Relaxed structures from a DFT study of Si on Al's site near the interface of amorphous Al2O3 on amorphous SiO2

They can include metastable forms and reference structures, such as a clean host or a free molecule. Learned potentials proposed many of the starting structures, and made any amorphous part.

A periodic cell (Al51O148Si36, charge +1), relaxed in r2SCAN:
235
Lattice="11 0 0 0 11 0 0 0 24.3453" pbc="T T T"
Al 2.392 8.41 0.044
Al 5.376 1.015 0.136
Al 2.503 2.897 0.121
O 2.883 6.34 0.218
Si 7.13 7.398 0.25
O 1.051 1.942 0.367
Si 8.913 5.151 0.421
O 4.2 8.696 0.379
O 4.077 2.153 0.503
Al 6.013 4.796 0.592
O 2.396 10.299 0.6
Al 0.888 0.207 0.761
Al 10.526 2.799 0.838
O 9.454 1.532 1.189
O 7.668 4.343 1.163
O 6.074 6.526 1.191
Al 9.868 7.766 1.226
O 8.099 8.294 1.247
Al 3.849 10.02 1.605
O 9.564 6.036 1.66
O 1.859 8.002 1.701
O 5.122 0.248 1.784
O 2.638 3.662 1.774
Al 2.395 6.334 1.943
O 5.451 4.066 2.086
Al 4.176 2.923 2.171
O 10.932 3.525 2.412
O 0.658 10.889 2.528
Al 8.524 1.261 2.574
O 10.517 8.548 2.607
Al 7.433 9.064 2.825
O 7.521 10.814 2.785
Al 5.443 6.778 2.92
Al 1.264 9.192 2.886
Al 7.142 4.1 3.006
Al 10.311 5.132 3.003
O 1.225 5.527 2.993
O 5.807 8.471 2.954
O 7.078 2.248 3.124
Al 1.52 3.702 3.172
O 3.696 6.42 3.196
O 3.081 9.87 3.177
Al 5.997 0.803 3.273
O 4.325 2.046 3.73
O 8.768 4.363 3.703
Al 0.325 0.87 3.946
O 6.377 5.605 3.924
O 9.612 1.351 3.976
O 1.703 2.005 3.97
O 8.389 8.357 4.093
O 10.178 6.253 4.335
Al 10.204 7.984 4.334
O 2.782 4.011 4.43
O 0.996 8.523 4.517
Al 3.88 10.269 4.676
O 5.553 10.836 4.692
Al 3.015 5.74 4.781
Si 3.124 2.337 4.931
Al 9.425 2.353 5.432
O 10.909 3.273 5.412
Al 9.141 5.179 5.363
O 2.997 0.592 5.53
O 0.272 10.882 5.452
O 3.553 8.815 5.627
O 4.401 5.661 5.806
Al 6.226 5.922 5.752
Al 7.891 8.198 5.806
O 8.012 6.377 6.026
Al 1.869 8.303 5.99
O 8.407 3.635 6.076
O 6.094 7.71 6.139
O 7.983 10.02 6.112
Al 6.52 0.015 6.246
O 2.018 6.564 6.157
O 9.857 8.343 6.178
O 3.5 2.862 6.487
Al 9.71 10.391 6.453
Al 1.617 0.143 6.576
O 6.582 1.658 6.593
O 9.518 1.204 6.748
O 10.33 5.454 6.729
Al 4.728 8.504 6.895
Al 0.026 3.902 7.021
O 6.111 4.567 6.988
Al 7.134 3.153 7.158
Al 4.353 4.496 7.229
O 1.706 9.522 7.344
O 5.595 9.977 7.258
O 1.628 4.187 7.631
Al 9.831 6.888 7.618
O 1.302 1.433 7.699
Al 1.866 5.906 7.908
O 10.145 10.451 8.192
Al 10.529 1.288 8.346
Al 2.552 2.744 8.254
O 10.166 3.094 8.37
O 3.586 5.778 8.365
O 0.478 6.977 8.444
O 8.761 8.103 8.502
O 3.985 8.713 8.52
O 4.301 3.389 8.767
O 8.74 5.678 8.752
O 7.374 3.294 8.95
Al 2.434 9.395 9.019
Al 5.713 9.583 9.003
Al 8.943 9.692 9.23
Al 9.005 4.025 9.344
O 7.327 10.369 9.309
Al 7.753 6.978 9.403
O 6.218 7.888 9.607
O 5.055 0.09 9.703
Al 5.792 3.603 9.769
O 1.922 2.732 9.928
O 2.438 10.876 9.958
O 1.735 5.477 10.111
O 10.846 1.022 10.178
Al 3.678 5.4 10.191
Al 0.661 6.912 10.232
O 1.887 8.231 10.314
O 5.538 5.24 10.355
Al 6.672 0.634 10.497
Al 1.589 1.245 10.83
O 9.524 9.86 10.838
O 8.3 1.221 10.895
O 9.845 4.138 10.879
O 5.897 2.389 11.063
O 7.752 6.7 11.134
O 3.995 6.906 11.144
O 10.275 7.248 11.145
Al 4.036 10.844 11.115
Si 9.655 0.408 11.203
Al 1.46 3.963 11.246
Al 5.856 6.957 11.222
O 3.287 4.176 11.636
Si 2.913 8.019 11.646
O 3.67 9.356 11.903
O 5.812 10.921 11.93
O 3.086 0.999 12.062
O 7.611 3.964 12.139
Si 9.032 7.059 12.139
O 0.933 2.377 12.193
Si 9.187 4.275 12.364
Si 6.436 2.973 12.543
O 0.889 4.991 12.561
O 10.186 0.617 12.714
O 1.962 7.402 12.771
O 6.011 7.777 12.773
O 9.252 5.735 13.032
O 8.573 8.242 13.127
O 5.314 3.907 13.247
Si 3.704 4.05 13.236
Si 10.78 2.005 13.321
O 9.716 3.187 13.4
Si 6.103 0.263 13.49
O 6.856 1.716 13.473
Si 1.624 5.997 13.556
Si 3.247 1.128 13.701
Si 7.08 8.423 13.791
O 3.13 2.719 13.978
O 3.071 5.334 13.995
O 6.908 10.033 14.104
O 4.664 0.522 14.175
O 2.141 0.24 14.454
O 0.669 6.394 14.769
O 0.157 1.754 14.859
O 7.033 7.737 15.252
Si 1.065 0.646 15.603
O 0.25 10.378 16.13
Si 10.983 6.525 16.21
O 9.804 5.435 16.45
O 10.345 7.999 16.429
O 1.826 1.318 16.834
Si 6.869 7.852 16.852
Si 10.69 9.349 17.247
O 1.149 6.294 17.292
O 5.403 7.296 17.251
O 7.09 9.429 17.302
O 8.151 1.199 17.612
O 7.807 6.74 17.56
O 1.722 3.752 17.685
Si 8.843 5.526 17.763
O 3.214 8.343 17.935
O 8.193 4.024 17.973
O 9.449 9.99 18.037
Si 1.876 2.226 18.148
Si 7.965 10.596 18.076
Si 1.872 5.248 18.266
O 3.428 5.703 18.293
Si 4.225 7.126 18.307
O 0.719 8.999 18.429
Si 8.012 2.528 18.603
O 3.309 2.003 18.871
O 9.756 6.068 18.997
Si 2.202 9.002 19.001
O 0.756 1.724 19.237
O 6.531 2.291 19.258
O 2.617 10.514 19.293
O 7.295 10.767 19.558
O 1.127 5.237 19.717
Si 3.338 0.787 19.943
O 9.063 2.429 19.863
O 4.724 7.283 19.862
O 4.841 0.397 20.248
Si 6.344 0.945 20.164
Si 10.682 5.737 20.282
O 2.326 8.108 20.353
Si 0.812 1.393 20.84
O 9.746 4.702 21.09
Si 3.66 7.529 21.066
O 2.402 1.236 21.219
Si 9.588 3.134 21.237
O 0.007 0.089 21.337
O 10.998 6.84 21.388
O 0.071 2.592 21.625
O 6.638 1.315 21.685
O 3.382 6.206 21.94
O 4.28 8.644 22.068
O 9.904 8.965 22.161
O 8.559 2.856 22.455
Si 0.011 7.864 22.615
Si 10.116 10.502 22.572
O 8.702 0.246 22.768
Si 7.729 1.524 22.837
O 1.517 8.365 22.933
O 2.48 4.078 23.256
Si 3.431 5.366 23.312
Si 5.057 9.137 23.358
O 5.146 10.707 23.422
O 6.465 8.342 23.509
O 4.954 4.892 23.627
O 8.004 6.212 23.887
O 10.823 10.474 24.016
O 10.502 7.328 24.06
O 6.898 1.751 24.209
O 10.028 4.175 24.236

A periodic cell (Al51O148Si36, charge +2, net moment 1 μB), relaxed in r2SCAN:
235
Lattice="11 0 0 0 11 0 0 0 24.3453" pbc="T T T"
Al 5.412 1.095 0.037
Al 2.47 2.833 0.006
O 0.902 2.041 0.191
Si 7 7.467 0.234
O 3.841 8.966 0.238
O 4.124 2.233 0.384
Si 8.745 5.216 0.374
O 3.094 6.071 0.383
Al 5.854 4.85 0.61
O 2.266 10.802 0.727
Al 10.484 2.906 0.795
Al 0.546 0.47 0.981
O 7.528 4.405 1.152
O 5.959 6.584 1.189
Al 9.845 7.781 1.153
O 8.063 8.325 1.188
O 9.775 1.383 1.341
O 1.748 8.236 1.518
Al 3.725 10.23 1.541
O 9.415 6.082 1.617
O 5.106 0.356 1.732
O 2.505 3.394 1.746
Al 2.341 6.578 1.826
Al 4.111 2.857 2.107
O 5.338 4.068 2.107
O 10.811 3.582 2.413
Al 8.578 1.245 2.585
O 10.473 8.551 2.574
O 1.13 5.622 2.706
O 7.569 10.796 2.713
O 0.575 10.959 2.717
Al 7.467 9.038 2.786
Al 10.215 5.205 2.916
Al 5.344 6.878 2.9
Al 1.22 9.268 2.885
O 7.094 2.249 3.017
Al 1.461 3.85 3.05
Al 7.047 4.15 2.969
O 5.822 8.537 2.954
O 3.058 9.947 3.143
Al 6.08 0.757 3.159
O 3.578 6.621 3.212
O 4.126 2.099 3.722
O 8.655 4.443 3.718
O 6.274 5.675 3.881
Al 0.198 0.911 4.129
O 9.46 1.292 4.117
O 8.401 8.348 4.084
O 1.437 2.2 4.203
O 10.213 6.246 4.313
Al 10.21 7.986 4.307
O 2.657 4.158 4.374
O 0.988 8.543 4.493
Al 3.852 10.406 4.624
O 5.561 10.948 4.649
Al 3.02 5.845 4.769
Si 2.998 2.461 4.917
Al 9.134 5.222 5.333
O 2.931 0.672 5.514
O 10.642 3.138 5.526
Al 8.998 2.08 5.64
O 3.566 8.936 5.586
O 0.249 10.852 5.559
Al 6.182 5.973 5.697
O 4.38 5.721 5.818
Al 7.897 8.189 5.789
O 7.969 6.371 5.992
Al 1.897 8.369 5.962
Al 6.616 0.037 6.139
O 2.015 6.63 6.14
O 6.096 7.777 6.128
O 8.034 9.997 6.105
O 7.12 1.714 6.206
O 8.58 3.709 6.232
O 9.866 8.301 6.196
O 3.438 2.968 6.443
Al 1.63 0.165 6.621
Al 9.763 10.273 6.584
O 10.35 5.469 6.699
Al 4.758 8.653 6.84
O 9.542 1.08 6.94
O 6.091 4.509 6.85
Al 10.863 3.875 7.147
Al 7.171 3.212 7.173
Al 4.334 4.497 7.201
O 5.636 10.135 7.231
O 1.748 9.534 7.354
O 1.509 4.169 7.633
Al 9.86 6.882 7.638
O 1.3 1.44 7.75
Al 1.822 5.896 7.838
Al 2.504 2.779 8.288
O 10.238 10.33 8.312
O 3.52 5.705 8.359
Al 10.557 1.215 8.466
O 10.109 3.026 8.493
O 0.482 6.952 8.459
O 8.792 8.062 8.543
O 4.051 8.781 8.477
O 4.312 3.317 8.704
O 8.717 5.605 8.744
O 7.308 3.252 8.944
Al 2.484 9.419 9.026
Al 5.767 9.606 8.989
Al 8.989 9.629 9.337
O 7.385 10.355 9.328
Al 8.955 3.977 9.45
Al 7.756 6.93 9.398
O 6.242 7.88 9.572
O 5.117 0.104 9.716
Al 5.724 3.563 9.797
O 1.916 2.75 9.966
O 2.494 10.906 9.956
Al 3.632 5.414 10.213
O 1.723 5.476 10.178
O 10.894 0.971 10.265
O 5.502 5.224 10.317
Al 0.677 6.919 10.251
O 1.907 8.247 10.288
Al 6.72 0.623 10.535
O 8.346 1.242 10.895
Al 1.636 1.252 10.881
O 9.862 4.138 10.935
O 9.509 9.857 10.954
O 5.91 2.378 11.096
O 7.743 6.658 11.127
O 3.998 6.928 11.11
O 10.258 7.243 11.123
Al 4.082 10.86 11.127
Al 5.85 6.958 11.187
Si 9.673 0.408 11.288
Al 1.453 3.968 11.301
Si 2.921 8.035 11.636
O 3.3 4.178 11.655
O 3.673 9.372 11.896
O 5.844 10.913 11.952
O 3.126 1.017 12.073
Si 9.022 7.053 12.134
O 0.95 2.373 12.241
O 7.638 3.946 12.154
Si 9.206 4.281 12.423
Si 6.457 2.967 12.576
O 0.892 4.974 12.629
O 1.956 7.393 12.73
O 5.988 7.807 12.71
O 10.171 0.647 12.799
O 9.255 5.754 13.055
O 8.547 8.242 13.1
O 5.339 3.916 13.261
Si 3.728 4.065 13.258
Si 10.804 2.027 13.389
Si 6.119 0.251 13.521
O 6.881 1.704 13.495
O 9.738 3.209 13.469
Si 1.645 6.01 13.577
Si 3.269 1.143 13.72
Si 7.052 8.4 13.763
O 3.155 2.734 13.998
O 3.105 5.364 13.998
O 6.898 10.002 14.128
O 4.68 0.529 14.192
O 2.151 0.251 14.445
O 0.713 6.448 14.786
O 0.211 1.791 14.92
O 6.966 7.618 15.168
Si 1.091 0.63 15.621
O 0.234 10.36 16.071
Si 0.011 6.491 16.228
O 9.825 5.391 16.39
O 10.399 7.963 16.505
Si 6.86 7.763 16.772
O 1.873 1.223 16.881
O 7.144 9.35 17.113
Si 10.724 9.361 17.242
O 1.165 6.195 17.3
O 5.406 7.252 17.253
O 7.809 6.659 17.473
O 8.103 1.144 17.553
Si 8.834 5.44 17.685
O 1.749 3.654 17.779
O 8.158 3.947 17.886
O 3.22 8.303 17.927
Si 7.942 10.517 17.944
O 9.451 9.977 18.001
Si 1.947 2.121 18.204
Si 1.9 5.178 18.293
O 3.449 5.647 18.287
Si 4.228 7.082 18.311
O 0.792 9.162 18.424
Si 8.065 2.461 18.564
O 3.397 1.919 18.899
O 9.737 5.948 18.939
Si 2.259 8.997 19.019
O 0.863 1.557 19.304
O 6.71 2.196 19.449
O 7.166 10.574 19.365
O 2.832 10.427 19.458
O 9.251 2.424 19.699
O 1.144 5.229 19.739
O 4.706 7.238 19.871
Si 3.453 0.779 20.051
Si 6.488 0.772 20.209
Si 10.672 5.707 20.231
O 2.283 8.016 20.314
O 4.941 0.53 20.506
Si 0.917 1.332 20.92
Si 9.63 3.089 21.134
O 9.813 4.661 21.1
Si 3.634 7.522 21.064
O 2.504 1.276 21.304
O 10.866 6.911 21.264
O 0.265 10.981 21.54
O 0.062 2.5 21.623
O 7.128 0.683 21.674
O 4.232 8.748 21.944
O 3.379 6.263 22.024
O 8.48 2.814 22.243
O 9.836 8.997 22.289
Si 10.949 7.814 22.565
Si 10.321 10.449 22.736
Si 7.92 1.426 22.832
O 1.445 8.373 22.853
O 9.175 0.47 23.176
O 2.492 4.052 23.18
Si 3.473 5.321 23.326
Si 4.858 9.254 23.303
O 5.037 10.824 23.339
O 5.022 4.819 23.499
O 6.249 8.452 23.606
O 7.866 6.289 23.845
O 10.472 7.222 24.007
O 7.011 1.682 24.15
O 9.797 4.165 24.197
O 0.091 10.18 24.203
Al 1.9 9.168 24.296

A periodic cell (Al51O148Si36, charge +1), relaxed in r2SCAN:
235
Lattice="11 0 0 0 11 0 0 0 24.3453" pbc="T T T"
O 3.57 1.288 0.025
Al 2.441 2.619 0.044
Al 2.047 8.959 0.023
O 3.799 9.394 0.141
O 10.301 10.185 0.085
O 0.795 1.989 0.272
Si 7.01 7.469 0.281
Si 8.959 5.428 0.429
O 3.149 6.095 0.412
Al 6.107 4.791 0.568
Al 10.467 2.997 0.839
O 1.701 10.507 0.88
Al 9.862 8.165 1.031
Al 0.141 0.46 1.072
O 7.777 4.485 1.195
O 8.016 8.444 1.163
O 9.56 1.555 1.306
O 6.07 6.534 1.267
Al 3.455 10.874 1.295
O 1.794 8.146 1.58
O 5.115 0.554 1.704
O 2.759 3.227 1.734
O 9.572 6.323 1.664
Al 2.448 6.577 1.893
O 5.522 4.085 2.071
O 10.939 3.581 2.463
O 10.511 8.812 2.504
Al 8.537 1.294 2.682
Al 1.262 9.563 2.732
O 7.491 10.892 2.7
Al 4.131 3.462 2.792
O 1.286 5.559 2.757
Al 7.458 9.148 2.803
O 0.445 0.27 2.853
Al 10.394 5.321 2.897
Al 5.485 6.873 2.946
Al 1.616 3.762 3.007
Al 7.238 4.194 2.977
O 3.067 10.251 2.976
O 7.141 2.358 3.108
O 5.875 8.53 3.075
Al 5.994 0.944 3.182
O 3.719 6.686 3.203
O 8.844 4.522 3.672
O 4.457 2.101 3.893
O 3.101 4.262 4.033
O 6.375 5.633 3.955
O 8.461 8.403 4.031
O 9.367 1.272 4.201
O 1.793 2.234 4.162
Al 10.295 8.115 4.202
Al 0.183 1.279 4.339
O 10.324 6.362 4.301
O 1.077 8.692 4.36
Al 3.968 10.249 4.459
O 5.61 10.907 4.614
Al 3.147 5.901 4.713
Si 3.219 2.143 5.015
Al 9.224 5.236 5.283
O 3.077 0.526 5.543
O 10.787 2.74 5.546
O 3.628 8.828 5.463
O 0.282 10.947 5.6
Al 9.035 2.111 5.713
Al 7.994 8.219 5.744
O 4.434 5.773 5.849
Al 6.273 5.975 5.765
Al 1.913 8.357 5.831
O 8.12 6.409 6.048
O 2.019 6.602 6.006
Al 6.633 0.027 6.12
O 6.189 7.761 6.127
O 9.954 8.356 6.125
O 8.061 9.995 6.107
O 8.508 3.744 6.159
O 7.044 1.714 6.263
O 3.52 2.959 6.391
Al 9.804 10.29 6.55
Al 1.681 0.1 6.622
O 10.463 5.349 6.619
Al 4.794 8.609 6.772
O 9.441 1.042 7.036
Al 10.955 3.707 6.983
O 6.101 4.577 6.96
Al 7.166 3.231 7.145
Al 4.335 4.518 7.208
O 5.642 10.098 7.191
O 1.818 9.453 7.286
Al 9.835 6.778 7.539
O 1.571 4.098 7.565
Al 1.78 5.848 7.682
O 1.388 1.369 7.773
Al 2.518 2.744 8.321
O 3.452 5.694 8.334
O 10.317 10.278 8.283
Al 10.585 1.171 8.446
O 10.197 3.001 8.432
O 0.472 6.866 8.394
O 4.084 8.711 8.421
O 8.821 8.02 8.475
O 4.302 3.315 8.707
O 8.772 5.58 8.699
O 7.352 3.238 8.928
Al 5.785 9.55 8.936
Al 2.514 9.34 8.977
Al 9.02 9.591 9.259
O 7.401 10.307 9.287
Al 9.026 3.942 9.366
Al 7.799 6.904 9.367
O 6.272 7.835 9.559
O 5.115 0.024 9.695
Al 5.762 3.538 9.765
O 2.497 10.82 9.945
O 1.921 2.689 9.985
O 1.706 5.405 10.229
Al 3.609 5.36 10.186
Al 0.673 6.845 10.182
O 1.918 8.168 10.238
O 10.886 0.922 10.254
O 5.498 5.185 10.294
Al 6.718 0.554 10.5
Al 1.63 1.175 10.872
O 8.332 1.161 10.914
O 9.874 4.071 10.896
O 9.511 9.781 10.898
O 5.907 2.328 11.054
O 7.769 6.611 11.097
O 4.009 6.869 11.088
O 10.284 7.177 11.112
Al 4.074 10.782 11.108
Al 5.867 6.904 11.163
Si 9.667 0.326 11.263
Al 1.451 3.907 11.32
Si 2.915 7.962 11.599
O 3.305 4.119 11.652
O 3.669 9.295 11.884
O 5.828 10.864 11.928
O 3.103 0.918 12.085
O 7.63 3.898 12.111
Si 9.043 6.985 12.117
O 0.946 2.291 12.242
Si 9.203 4.205 12.375
Si 6.454 2.915 12.533
O 0.902 4.867 12.691
O 1.959 7.314 12.698
O 6.018 7.722 12.72
O 10.18 0.543 12.777
O 9.269 5.671 13.022
O 8.566 8.147 13.124
O 5.349 3.862 13.241
Si 3.739 4.01 13.244
Si 10.784 1.938 13.364
O 9.705 3.11 13.415
Si 6.119 0.204 13.489
O 6.87 1.658 13.466
Si 1.665 5.949 13.573
Si 3.266 1.078 13.729
Si 7.066 8.352 13.771
O 3.171 2.674 13.986
O 3.131 5.311 13.996
O 6.933 9.969 14.079
O 4.684 0.456 14.182
O 2.164 0.221 14.524
O 0.76 6.439 14.788
O 0.162 1.711 14.906
O 6.94 7.692 15.241
Si 1.063 0.605 15.661
Si 0.045 6.473 16.22
O 0.233 10.335 16.167
O 9.838 5.398 16.358
O 10.418 7.938 16.503
O 1.783 1.262 16.925
Si 6.846 7.793 16.852
O 1.181 6.139 17.301
O 5.417 7.2 17.337
Si 10.714 9.304 17.306
O 7.094 9.371 17.307
O 7.839 6.686 17.484
O 8.245 1.13 17.613
Si 8.863 5.462 17.661
O 8.213 3.962 17.834
O 1.538 3.614 17.95
O 3.179 8.154 17.971
O 9.443 9.889 18.096
Si 7.975 10.539 18.088
Si 1.763 2.066 18.307
O 3.437 5.531 18.333
Si 1.856 5.145 18.361
Si 4.221 6.972 18.371
Si 8.04 2.502 18.537
O 0.755 9.017 18.493
O 9.765 5.957 18.917
O 3.207 1.919 19.021
O 6.52 2.263 19.089
Si 2.24 8.889 19.051
O 2.808 10.352 19.338
O 0.697 1.361 19.357
O 7.26 10.765 19.545
O 9.046 2.524 19.849
O 1.142 5.332 19.813
O 4.695 7.148 19.932
Si 3.333 0.679 20.055
Si 6.35 1.001 20.111
Si 10.65 5.795 20.255
O 4.867 0.475 20.388
O 2.303 7.993 20.401
Si 0.774 1.289 21.007
O 9.762 4.782 21.144
Si 3.659 7.493 21.143
Si 9.658 3.197 21.208
O 10.829 7.055 21.219
O 2.351 1.009 21.335
O 6.774 1.579 21.529
O 0.185 2.713 21.474
O 10.896 0.243 21.882
O 4.22 8.785 21.963
O 3.405 6.249 22.132
O 9.652 9.058 22.201
O 8.765 2.849 22.517
Si 10.826 7.96 22.527
Si 7.668 1.709 22.828
O 1.278 8.591 22.898
Si 9.827 10.503 22.866
O 8.463 0.32 23.042
O 2.637 3.936 23.318
Si 4.945 9.33 23.276
O 5.595 10.764 23.264
Si 3.552 5.257 23.418
O 5.109 4.79 23.56
O 6.097 8.244 23.618
O 7.9 6.318 23.88
O 10.351 7.308 23.938
O 6.712 2.134 24.079
Al 5.345 1.096 24.324
O 10.048 4.395 24.278

A periodic cell (Al51O148Si36, net moment 1 μB), relaxed in r2SCAN:
235
Lattice="11 0 0 0 11 0 0 0 24.3453" pbc="T T T"
Al 5.327 1.082 0.007
O 3.551 1.294 0.036
Al 2.043 8.941 0.046
Al 2.435 2.64 0.066
O 3.792 9.393 0.164
O 0.792 2 0.29
Si 6.969 7.434 0.304
Si 8.842 5.319 0.431
O 3.107 6.122 0.374
Al 5.981 4.758 0.654
Al 10.422 2.968 0.816
O 1.688 10.492 0.883
Al 0.121 0.449 1.037
Al 9.797 7.962 1.105
O 7.668 4.427 1.212
O 7.988 8.387 1.192
O 9.511 1.542 1.285
O 6.012 6.505 1.28
Al 3.422 10.879 1.328
O 9.504 6.214 1.645
O 1.809 8.126 1.599
O 5.075 0.578 1.74
O 2.774 3.309 1.718
Al 2.421 6.535 1.892
O 5.446 4.079 2.177
O 10.87 3.576 2.418
O 10.497 8.704 2.483
Al 8.506 1.278 2.678
O 1.236 5.523 2.717
Al 1.232 9.527 2.724
O 7.45 10.885 2.696
O 0.317 0.157 2.813
Al 7.425 9.145 2.821
Al 4.059 3.421 2.907
Al 10.363 5.277 2.905
Al 1.551 3.698 2.98
Al 7.192 4.174 3.031
Al 5.454 6.848 2.978
O 3.035 10.236 2.99
O 7.11 2.347 3.132
O 5.852 8.501 3.072
Al 5.94 0.966 3.233
O 3.692 6.606 3.208
O 8.813 4.504 3.684
O 1.743 2.096 3.893
O 4.384 2.105 4.022
O 6.386 5.643 3.98
O 8.45 8.414 4.043
O 2.962 4.212 4.129
O 9.351 1.28 4.19
Al 10.283 8.097 4.217
Al 0.177 1.24 4.277
O 10.296 6.344 4.289
O 1.054 8.681 4.362
Al 3.934 10.279 4.482
O 5.608 10.877 4.623
Al 3.119 5.867 4.746
Si 3.04 2.194 5.169
Al 9.214 5.224 5.295
O 10.792 2.774 5.496
O 3.636 8.813 5.457
O 3.083 0.471 5.577
O 0.265 10.949 5.588
Al 9.057 2.137 5.7
O 4.451 5.715 5.825
Al 6.282 5.984 5.791
Al 7.995 8.228 5.763
Al 1.917 8.379 5.828
O 2.021 6.621 6.013
Al 6.628 0.04 6.12
O 8.127 6.418 6.054
O 6.186 7.764 6.15
O 9.949 8.348 6.132
O 8.063 10.006 6.116
O 8.48 3.75 6.152
O 7.036 1.72 6.271
Al 9.802 10.312 6.548
Al 1.668 0.144 6.614
O 3.747 2.895 6.643
O 10.465 5.34 6.616
Al 4.793 8.634 6.777
Al 0.034 3.709 6.948
O 9.451 1.07 7.03
Al 7.151 3.235 7.147
O 6.147 4.648 7.056
O 5.661 10.107 7.204
Al 4.378 4.561 7.268
O 1.805 9.47 7.284
Al 9.847 6.778 7.535
O 1.634 4.13 7.554
Al 1.823 5.879 7.694
O 1.376 1.361 7.828
Al 2.58 2.751 8.282
O 3.502 5.818 8.305
O 10.307 10.296 8.282
Al 10.597 1.191 8.442
O 10.242 3.028 8.406
O 0.482 6.856 8.401
O 4.095 8.747 8.431
O 8.83 8.027 8.478
O 8.778 5.594 8.69
O 7.385 3.222 8.935
O 4.28 3.561 8.948
Al 5.795 9.573 8.942
Al 2.511 9.342 8.963
Al 9.058 3.956 9.325
Al 9.026 9.597 9.261
O 7.413 10.326 9.304
Al 7.801 6.913 9.362
O 6.286 7.864 9.573
O 5.133 0.061 9.704
Al 5.857 3.591 9.839
O 1.973 2.676 9.968
O 2.507 10.802 9.959
Al 3.71 5.29 10.114
O 1.773 5.378 10.198
Al 0.721 6.813 10.18
O 1.951 8.147 10.228
O 10.892 0.934 10.255
O 5.642 5.241 10.348
Al 6.737 0.571 10.514
Al 1.648 1.172 10.844
O 8.347 1.165 10.948
O 9.838 4.082 10.881
O 9.527 9.784 10.902
O 5.951 2.35 11.102
O 7.831 6.671 11.099
O 4.045 6.823 11.072
O 10.364 7.188 11.141
Al 4.087 10.77 11.101
Al 5.903 6.924 11.174
Si 9.686 0.329 11.267
Al 1.544 3.897 11.302
Si 2.964 7.927 11.569
O 3.368 4.103 11.679
O 3.728 9.259 11.849
O 5.852 10.865 11.938
O 3.128 0.902 12.085
Si 9.102 7.009 12.118
O 0.987 2.293 12.224
O 7.637 3.926 12.198
Si 9.221 4.222 12.374
Si 6.48 2.915 12.592
O 0.945 4.868 12.652
O 2.021 7.308 12.703
O 6.059 7.721 12.74
O 10.216 0.548 12.777
O 9.315 5.688 13.021
O 8.618 8.158 13.146
Si 10.823 1.949 13.344
O 5.368 3.838 13.32
Si 3.76 3.992 13.274
O 9.753 3.127 13.402
Si 6.142 0.195 13.498
O 6.897 1.645 13.507
Si 1.693 5.942 13.558
Si 3.287 1.058 13.722
Si 7.113 8.354 13.778
O 3.179 2.65 14.001
O 3.136 5.286 14.029
O 6.963 9.967 14.093
O 4.702 0.439 14.191
O 2.179 0.19 14.504
O 0.765 6.426 14.765
O 0.199 1.72 14.889
O 6.984 7.697 15.251
Si 1.093 0.608 15.639
Si 0.051 6.49 16.195
O 0.258 10.355 16.178
O 9.847 5.415 16.364
O 10.416 7.959 16.458
O 1.841 1.279 16.879
Si 6.864 7.808 16.857
O 1.186 6.187 17.291
O 5.429 7.223 17.33
Si 10.718 9.308 17.289
O 7.099 9.386 17.315
O 7.847 6.702 17.505
O 8.245 1.142 17.585
Si 8.879 5.483 17.671
O 8.226 3.98 17.837
O 1.603 3.654 17.859
O 3.204 8.201 17.968
O 9.453 9.904 18.08
Si 7.986 10.558 18.083
Si 1.808 2.111 18.243
Si 1.867 5.177 18.332
O 3.442 5.578 18.329
Si 4.235 7.011 18.369
Si 8.036 2.509 18.515
O 0.743 8.974 18.478
O 9.782 5.993 18.92
O 3.24 1.939 18.977
O 6.507 2.271 19.048
Si 2.229 8.896 19.045
O 0.711 1.456 19.283
O 2.731 10.384 19.324
O 7.285 10.799 19.545
O 9.03 2.501 19.829
O 1.137 5.298 19.783
O 4.712 7.179 19.929
Si 3.324 0.696 20.015
Si 6.33 1.017 20.083
O 4.858 0.428 20.303
Si 10.658 5.782 20.261
O 2.312 7.991 20.386
Si 0.768 1.329 20.929
O 9.725 4.769 21.104
Si 3.664 7.494 21.143
Si 9.63 3.184 21.191
O 2.345 1.063 21.283
O 10.882 6.993 21.272
O 6.662 1.637 21.509
O 0.164 2.725 21.458
O 10.857 0.233 21.682
O 4.212 8.777 21.979
O 3.426 6.222 22.1
O 9.696 9.039 22.137
O 8.72 2.819 22.475
Si 10.854 7.96 22.544
Si 9.83 10.522 22.738
O 8.414 0.275 22.841
Si 7.62 1.676 22.779
O 1.317 8.57 22.897
O 2.578 3.94 23.299
Si 4.928 9.322 23.3
O 5.576 10.757 23.276
Si 3.51 5.247 23.408
O 5.051 4.734 23.599
O 6.077 8.23 23.638
O 7.867 6.296 23.893
O 10.367 7.336 23.956
O 6.719 2.073 24.076
O 9.938 4.33 24.23
O 10.337 10.33 24.269
